crystal & symmetry & system & functional & remark & result \\
\hline
silicon carbide & P6$_{3}$mc & Cu_Si at a 90° Si-core Shockley partial on the (0001) basal plane, 4H polytype, Burgers vector 1/3⟨1-100⟩, line along ⟨11-20⟩, glide plane (0001), core structure: glide set, with the double-period reconstruction, one defect per 12.3 Å of line & HSE06 on r2SCAN geometries & not checked against measurements & +1/0 charge-state transition energy in the bulk crystal, away from the dislocation, referenced to the bulk valence band edge 0.05 eV; 0/-1 charge-state transition energy in the bulk crystal, away from the dislocation, referenced to the bulk valence band edge 1.23 eV; -1/-2 charge-state transition energy in the bulk crystal, away from the dislocation, referenced to the bulk valence band edge 1.87 eV; -2/-3 charge-state transition energy in the bulk crystal, away from the dislocation, referenced to the bulk valence band edge 2.77 eV \\
GaN & P63mc & Mn on Ga's site at the threading screw (c-type) dislocation, Burgers vector [0001], line along [0001], lowest core structure found, one defect per 10.4 Å of line & r2SCAN meta-GGA & not checked against measurements & core-site defect level (+1/0) above bulk E$_{v}$ 1.55 eV; core-site defect level (0/-1) above bulk E$_{v}$ 1.89 eV; +2/+1 charge-state transition energy in the bulk crystal, away from the dislocation, referenced to the bulk valence band edge 0.42 eV; +1/0 charge-state transition energy in the bulk crystal, away from the dislocation, referenced to the bulk valence band edge 0.80 eV; 0/-1 charge-state transition energy in the bulk crystal, away from the dislocation, referenced to the bulk valence band edge 1.42 eV \\
gallium(III) arsenide & F$\bar{4}$3m & H interstitial at the Ga-core 90° Shockley partial dislocation, Burgers vector 1/6⟨112⟩, line along ⟨110⟩, glide plane (111), core structure: glide set, with the double-period reconstruction, one defect per 16.0 Å of line & r2SCAN meta-GGA & not checked against measurements & +1/-1 charge-state transition energy in the bulk crystal, away from the dislocation, referenced to the bulk valence band edge 0.70 eV \\